Computed values

NbCuO3 [P2_1/c], W-for-Nb substitution (W_{Nb}), in the growth that favours it most | r2SCAN with HSE06 band edges (remark: further charges may be stable) | formation energy at the VBM for charge state +1: -0.37 eV | formation energy at the VBM for charge state 0: 1.38 eV
Al7BN8 [Cm], vanadium-for-Al substitution, site 4b at 0.34 0.24 0.17, in the growth that favours it most | r2SCAN with HSE06 band edges | formation energy at the VBM for charge state +1: -1.28 eV
antimony(III) phosphate (SbPO4) [P2_1/m], Sn-for-Sb substitution (Sn_{Sb}), in the growth that favours it most | r2SCAN+rVV10 with HSE06 band edges | formation energy at the VBM for charge state +1: -0.41 eV
Nb2Ba4O9 [P6_3/m], O interstitial (O_{i}), in the growth that favours it most | r2SCAN with HSE06 band edges (remark: further charges may be stable) | formation energy at the VBM for charge state 0: 1.32 eV